compound	case	method	remark	result
reaction Mo((CH3)3CN)2(N(CH3)2)2* → Mo((CH3)3CN)(N(CH3)2)2* + (CH3)3CN* on Mo(110) precovered with 1.1 (CH3)3CN per nm²	1.75 nm² cell	rev-vdW-DF2	this method missed its lab check on clean surfaces' barriers; only an estimate, as no saddle converged	transition-state level on the energy profile, with the gas-phase reactant as zero -3.66 eV; transition-state destabilisation relative to the clean surface, both energies referenced to the gas (positive = less stable) 0.56 eV
elementary step *Si3H8 → *SiH3SiH2SiH2 + *H on the Ni/Si-terminated (010) facet of NiSi in the cell setting with b < a < c	-	rev-vdW-DF2	this method missed its lab check; the barrier may be too low, as DFT didn't follow the whole path	transition-state level on the energy profile, with the gas-phase reactant as zero -1.40 eV
the reaction Ir(MeCp)(cod)* → Ir(MeCp)* + cod* on Ir(111)	cod: 1,5-cyclooctadiene	RPBE//rev-vdW-DF2	DFT didn't follow the whole path	transition-state level on the energy profile, with the gas-phase reactant as zero 2.62 eV
the reaction HCOOH* → HCOO* + H* on Rh(111) precovered with 6.0 CO per nm²	1.01 nm² cell	r2SCAN+rVV10//rev-vdW-DF2	the same calculation in rev-vdW-DF2 missed its lab check on clean surfaces' barriers; any barrier to entering the layer is left out; the slab's lower magnetic state isn't used	transition-state level on the energy profile, with the gas-phase reactant as zero -0.64 eV
the reaction SiF3I* → SiF3* + I* on Si-terminated C49-TiSi2(021) (axes a < c < b)	-	RPBE//rev-vdW-DF2	-	transition-state level on the energy profile, with the gas-phase reactant as zero 0.75 eV
dissociation of adsorbed SiBr2Cl2 into SiBr2Cl* and Cl* on Si-terminated t-WSi2(112) (tetragonal)	-	RPBE//rev-vdW-DF2	a lower path, on which other bonds change too, may exist	transition-state level on the energy profile, with the gas-phase reactant as zero 1.08 eV
reaction Mo((CH3)3CN)2(N(CH3)2)2* → Mo((CH3)3CN)2(CH3NCH2)(N(CH3)2)* + H* on Si-terminated hexagonal MoSi2(10-11)	-	RPBE//rev-vdW-DF2	further bonds break past the saddle	transition-state level on the energy profile, with the gas-phase reactant as zero 2.22 eV
reaction Al(dmap)Cl2* → Al(dmap)Cl* + Cl* on Al/Ni-terminated NiAl(110)	dmap: 1-dimethylamino-2-propoxide	rev-vdW-DF2	this method missed its lab check; the saddle has no imaginary mode on a rigid slab; the top lies below the separated reactants or products	transition-state level on the energy profile, with the gas-phase reactant as zero -1.70 eV
cleavage of adsorbed N2H4 into 2 surface-bound NH2 fragments on the (0001) surface of ruthenium already carrying 2.5 acetylacetonate groups per square nanometer	1.59 nm² cell, acac: acetylacetonate	rev-vdW-DF2	this method missed its lab check on clean surfaces' barriers; any barrier to entering the layer is left out	transition-state level on the energy profile, with the gas-phase reactant as zero -1.58 eV
dissociation of adsorbed SiCl2I2 into adsorbed SiCl2I and I on the Co/Si-terminated CoSi(100) surface	-	rev-vdW-DF2	this method missed its lab check	transition-state level on the energy profile, with the gas-phase reactant as zero -1.34 eV
H-elimination step cyclo[CH2CH2CH2CH2CHCH]* → cyclo[CH2CH2CH2CHCHCH]* + H* on an Cu(111) slab	-	RPBE//rev-vdW-DF2	-	transition-state level on the energy profile, with the gas-phase reactant as zero 1.87 eV
*SiCl3N(C(CH3)(NCH3))(CH3) → *SiCl2N(C(CH3)(NCH3))(CH3) + *Cl on RuSi(110) (CsCl type, Ru/Si-term.)	-	rev-vdW-DF2	this method missed its lab check	transition-state level on the energy profile, with the gas-phase reactant as zero 0.02 eV
dissociation of adsorbed CO2 into adsorbed CO and O on the Al/Ir-terminated IrAl(110) surface	-	RPBE//rev-vdW-DF2	-	transition-state level on the energy profile, with the gas-phase reactant as zero 0.50 eV
the reaction Ta(CH3)3Cl2* → Ta(CH3)2Cl2* + CH3* on Al-terminated Al3Ta(110)	-	r2SCAN+rVV10//rev-vdW-DF2	the same calculation in rev-vdW-DF2 missed its lab check; DFT didn't follow the whole path	transition-state level on the energy profile, with the gas-phase reactant as zero -0.17 eV
CH3CH2CH2CH3(a) → CH3CH2CH2CH2(a) + H(a) on the Ni(111) facet	-	RPBE//rev-vdW-DF2	-	transition-state level on the energy profile, with the gas-phase reactant as zero 1.36 eV
N2O(a) → NO(a) + N(a) on the Co(0001) facet	-	RPBE//rev-vdW-DF2	-	transition-state level on the energy profile, with the gas-phase reactant as zero 0.66 eV